DFT results

When Ca2S4SnSr (P2/m) is calculated with r2SCAN+rVV10, the distance to the next valence band is 1.35 eV.